Computed values

r2SCAN on HSE06 geometries gives Mn on Ga's site next to interstitial Li in wurtzite GaN (P63mc) (charge +1, spin 2, about C1 symmetry, nucleus: Mn with 4 N at 1.91 to 2.13 Å and 1 Li at 2.35 Å, part of the defect and with the most spin) (remark: not checked against measurements) an e²Qq/h (⁵⁵Mn) of -48.9 MHz.